Calculated properties

When Fe on Si's site at the perfect 60° dislocation in Si [Fd-3m] (Burgers vector 1/2⟨110⟩, line along ⟨110⟩, glide plane (111), core structure: glide set, with a 5/7 ring and its core atoms paired along the line, one defect per 15.4 Å of line) is calculated with r²SCAN (remark: this method missed its lab check), the defect–dislocation interaction energy, attraction counted as positive, Fermi energy 0.21 eV above the valence band edge is 1.58 eV and the defect–dislocation interaction energy, attraction counted as positive, Fermi energy 0.34 eV above the valence band edge is 1.58 eV. We ran HSE06 on r²SCAN geometries on interstitial Ni at the perfect screw dislocation in GaAs [F-43m] (Burgers vector 1/2⟨110⟩, line along ⟨110⟩, core structure: glide set, reconstructed with a double period, one defect per 16.0 Å of line) (remark: the same calculation in r2SCAN missed its lab check in Si) and found that its defect–dislocation interaction energy, attraction counted as positive, Fermi energy 0.17 eV above the valence band edge is 0.73 eV and its defect–dislocation interaction energy, attraction counted as positive, Fermi energy 1.16 eV above the valence band edge is 1.16 eV. When substitutional W on the Si site at the Si-core 30° Shockley partial in the basal plane of silicon carbide [P6₃mc] (4H polytype, Burgers vector 1/3⟨1-100⟩, line along ⟨11-20⟩, glide plane (0001), core structure: glide set, with its core atoms paired along the line, one defect per 12.3 Å of line) is calculated with r²SCAN (remark: this method missed its lab check in Si), the defect–dislocation interaction energy, attraction counted as positive, Fermi energy 0.44 eV above the valence band edge is 0.61 eV and the defect–dislocation interaction energy, attraction counted as positive, Fermi energy 2.44 eV above the valence band edge is 0.79 eV.